First-principles data

near-interfacial V_O center in the SiO₂ (amorphous)/β-Ga₂O₃(010) stack, 0.4 Å into the amorphous SiO2 from interface 1, at a site bonded to 2 Ga + 1 Si, Fermi level at the VBM of β-Ga2O3, against O2 molecules by r2SCAN (remark: one site in one model; not converged with the cell's size; not checked against measurements) → formation energy, charge state +2 0.25 eV, formation energy, charge state +1 3.00 eV
diamond (C), pair made of a substitutional Mg impurity and a lattice vacancy, charge state -1, total spin 3/2, point group close to C2h by r²SCAN on HSE06 geometries (remark: such values missed their lab check; the ground state is unsure; not corrected for spin contamination; values under 150 MHz may be the supercell's) → D_SS 568 MHz, magnitude of the spin-spin contribution to the fine-structure parameter E 1 MHz